Simulation summary

crystal  case  theory  mean distance moved by the anions relative to the cations [Å]  Z* of an anion averaged over its travel [e]
ferroelectric orthorhombic (Pca2_1) HfO$_2$ with 1.56% uncompensated oxygen vacancies (per O site)  (001) film at +2% biaxial strain, Hf32O63 cell, uniform polarization reversal with oxygen crossing the cation planes, through Pbcm  r2SCAN+rVV10  0.713  -2.10
Ga-doped polar orthorhombic Hf$_{0.5}$Zr$_{0.5}$O$_2$ (Pca2₁) with Ga on 6.25% of cation sites and charge-compensating vacancies on 1.56% of O sites  (111) film, +1% biaxial strain, Hf$_{15}$Zr$_{15}$Ga$_2$O$_{63}$ SQS cell, homogeneous polarization switching via Pbcm with O crossing the cation planes  r2SCAN+rVV10  0.767  -2.02